Simulation summary

| Formula | Symmetry | Case | Functional | Remark | Result |
|---|---|---|---|---|---|
| zeta-N3Ti4 | - | - | r2SCAN | - | near-Fermi-level density of states (DOS, window half-width ≈ 0.2 eV) 0.506 states/eV per atom |
| NaPd2 | Fd-3m, #227 | - | vdW-DF3-opt1 | - | near-Fermi-level density of states (DOS, window half-width ≈ 0.2 eV) 0.502 states/eV per atom |
| AuBaGaZn2 | I4mm, #107 | - | BLYP | - | near-Fermi-level density of states (DOS, window half-width ≈ 0.2 eV) 0.517 states/eV per atom |
| Al2Pt3Sr | P6/mmm, #191 | on the lattice of LaPt3Al2 | r2SCAN | - | near-Fermi-level density of states (DOS, window half-width ≈ 0.2 eV) 0.258 states/eV per atom; Drude plasma energy ħω_p averaged over directions 5.701 eV; ħω_p,ab 3.359 eV; intraband plasma frequency ωp (E ∥ c) 8.656 eV; direction-averaged resistivity scaling figure of merit (ρ0λ) 15.17 10⁻¹⁶ Ω m²; basal-plane ρλ 33.73 10⁻¹⁶ Ω m² |
| In2OY6 | Fm-3m, #225 | - | LAK | - | near-Fermi-level density of states (DOS, window half-width ≈ 0.2 eV) 0.953 states/eV per atom |
| CaGe2PtSi | I4mm, #107 | +1.2% biaxial strain in the (110) plane | HISS | - | near-Fermi-level density of states (DOS, window half-width ≈ 0.2 eV) 0.238 states/eV per atom; elastic strain energy 2.822 meV per atom; mean biaxial stress (tension positive) 2.012 GPa |
| AsInZr2 | R3m, #160 | - | r2SCAN | - | near-Fermi-level density of states (DOS, window half-width ≈ 0.2 eV) 0.506 states/eV per atom; mean Fermi velocity ⟨vF⟩ 3.941 10⁵ m/s |
| Al3As2InN2 | P3m1, #156 | +3.6% shear strain between [1-100] and [11-20] | PBEsol+D3(BJ) | - | near-Fermi-level density of states (DOS, window half-width ≈ 0.2 eV) 0.076 states/eV per atom |
| Ir2Mg3 | P-3m1, #164 | - | PBEsol | - | near-Fermi-level density of states (DOS, window half-width ≈ 0.2 eV) 0.890 states/eV per atom |
| half-Heusler BiErPt | - | +2% biaxial strain in the (001) plane, other dimensions held | WC | doubtful: the run may have ended in a false, metastable or unconverged electronic or spin state | near-Fermi-level density of states (DOS, window half-width ≈ 0.2 eV) 6.154 states/eV per atom; mean Fermi velocity ⟨vF⟩ 0.376 10⁵ m/s; spin polarization near the Fermi level -94.12 %; largest on-site spin moment 2.556 μB |
| CHf2Ti2 | P-3m1, #164 | - | WC | - | near-Fermi-level density of states (DOS, window half-width ≈ 0.2 eV) 0.753 states/eV per atom |
| C5Si3TiW | P3m1, #156 | -2.4% uniaxial strain along [11-20], other dimensions held | HSE06 | doubtful: the cells may differ in a second way, such as a distortion that only some of them made, so their differences needn't come from the stated change | near-Fermi-level density of states (DOS, window half-width ≈ 0.2 eV) 0.131 states/eV per atom; elastic strain energy 4.246 meV per atom; σ_uniaxial (tensile > 0) -8.789 GPa |
| BIn4P5 | I-4m2, #119 | on the lattice of Ga4BP5 | r²SCAN+rVV10 | - | near-Fermi-level density of states (DOS, window half-width ≈ 0.2 eV) 0.032 states/eV per atom |
| InTiAl2Sb4 | I-4 | - | LAK | doubtful | near-Fermi-level density of states (DOS, window half-width ≈ 0.2 eV) 0.451 states/eV per atom |
| CrAs2 | C2/m | +1.5% uniaxial strain along [001] | HSE06 | - | near-Fermi-level density of states (DOS, window half-width ≈ 0.2 eV) 0.111 states/eV per atom; elastic strain energy 2.651 meV per atom; σ_uniaxial (tensile > 0) 3.972 GPa |
| AuHfMnTi | P4mm, #99 | on the lattice of HfTiMnNi | HSE06 | - | near-Fermi-level density of states (DOS, window half-width ≈ 0.2 eV) 0.538 states/eV per atom; mean Fermi velocity ⟨vF⟩ 4.285 10⁵ m/s |
| SrNiP | P-6m2 | on the lattice of SrPtP | HSE06 | - | near-Fermi-level density of states (DOS, window half-width ≈ 0.2 eV) 0.446 states/eV per atom; spin polarization near the Fermi level -26.25 % |
| C2Nb3Sn2Ti | P3m1, #156 | - | optB88-vdW | - | near-Fermi-level density of states (DOS, window half-width ≈ 0.2 eV) 0.489 states/eV per atom |
| V4Pt | R-3m | - | LDA | - | near-Fermi-level density of states (DOS, window half-width ≈ 0.2 eV) 1.040 states/eV per atom |
| Ag4CaPd | F-43m, #216 | -0.5% biaxial strain in the (111) plane | HSE06 | - | near-Fermi-level density of states (DOS, window half-width ≈ 0.2 eV) 0.247 states/eV per atom; elastic strain energy 0.398 meV per atom; mean biaxial stress (tension positive) -0.677 GPa |
| Hf4InAl | P-6m2 | - | SOGGA11 | - | near-Fermi-level density of states (DOS, window half-width ≈ 0.2 eV) 1.038 states/eV per atom |
| Ir2Mn | Cmmm, #65 | +2.4% uniaxial strain along [010] | BEEF-vdW | - | near-Fermi-level density of states (DOS, window half-width ≈ 0.2 eV) 1.009 states/eV per atom; spin polarization near the Fermi level 54.05 %; largest on-site spin moment 2.942 μB; elastic strain energy 7.044 meV per atom; σ_uniaxial (tensile > 0) 6.857 GPa |
| Mn3Nb2Sc | P4/mmm, #123 | - | LDA (VWN) | - | near-Fermi-level density of states (DOS, window half-width ≈ 0.2 eV) 1.082 states/eV per atom; spin polarization near the Fermi level -45.61 %; largest on-site spin moment 1.693 μB |
| Mo2Ta3 | R-3m, #166 | - | SCAN | - | near-Fermi-level density of states (DOS, window half-width ≈ 0.2 eV) 0.671 states/eV per atom |
| AuCu7 | Fm-3m, #225 | - | LDA | - | near-Fermi-level density of states (DOS, window half-width ≈ 0.2 eV) 0.307 states/eV per atom |
| AlGaMg | I4mm, #107 | - | MS-B86bl | - | near-Fermi-level density of states (DOS, window half-width ≈ 0.2 eV) 0.382 states/eV per atom; mean Fermi velocity ⟨vF⟩ 11.70 10⁵ m/s |
| SnVZr | I4/mmm, #139 | - | MS1 | - | near-Fermi-level density of states (DOS, window half-width ≈ 0.2 eV) 0.588 states/eV per atom |
| Au2BaCaZn2 | P-3m1, #164 | - | PBEsol | - | near-Fermi-level density of states (DOS, window half-width ≈ 0.2 eV) 0.602 states/eV per atom; G_Hill 15.00 GPa; E_Hill 41.09 GPa; elastic constant C11 90.49 GPa; elastic constant C12 55.75 GPa; elastic constant C13 39.09 GPa |
| CuPt2Si | P4/mmm, #123 | - | rev-vdW-DF2 | - | near-Fermi-level density of states (DOS, window half-width ≈ 0.2 eV) 0.366 states/eV per atom; mean Fermi velocity ⟨vF⟩ 6.177 10⁵ m/s |
| MgPd3Zr2 | P4/mmm, #123 | - | PBEsol | - | near-Fermi-level density of states (DOS, window half-width ≈ 0.2 eV) 0.838 states/eV per atom; elastic constant C11 117.9 GPa; elastic constant C12 123.1 GPa; elastic constant C13 115.7 GPa; elastic constant C33 169.3 GPa; elastic constant C44 42.89 GPa |
| TiPt2S2Se4 | P3m1 | - | optB88-vdW | - | near-Fermi-level density of states (DOS, window half-width ≈ 0.2 eV) 0.189 states/eV per atom |
| α-CTa2 | - | - | LAK | - | near-Fermi-level density of states (DOS, window half-width ≈ 0.2 eV) 0.220 states/eV per atom; mean Fermi velocity ⟨vF⟩ 5.411 10⁵ m/s |